{"compound": "MoOF4 on NH-precovered Mo(110) (10.7 NH/nm²)", "system": "1.12 nm² surface supercell", "method": "rev-vdW-DF2", "nearest-neighbour distance from adsorbate Mo to surface Mo [Å]": 2.81, "minimum bond length from adsorbed-species fluorine to surface molybdenum [Å]": 2.15, "minimum bond length from adsorbed-species oxygen to surface molybdenum [Å]": 2.07, "longest Mo–F bond in the adsorbed species [Å]": 2.18, "Mo–O bond length in the adsorbate [Å]": 2.09}
{"compound": "MoBr4 adsorbed on a silicon-terminated Mo3Si(110) slab precovered with 14.8 hydrogen atoms per nm²", "system": "1.35 nm² surface supercell", "method": "rev-vdW-DF2", "remark": "the layer rearranges into a higher form than its reference, and a lower one may exist; an adsorbed state may be short-lived", "nearest-neighbour distance from adsorbate Mo to surface Mo [Å]": 2.36, "minimum bond length from adsorbed-species molybdenum to surface silicon [Å]": 2.52, "minimum bond length from adsorbed-species bromine to surface molybdenum [Å]": 2.77, "minimum bond length from adsorbed-species bromine to surface silicon [Å]": 2.50, "longest Mo–Br bond in the adsorbed species [Å]": 2.68}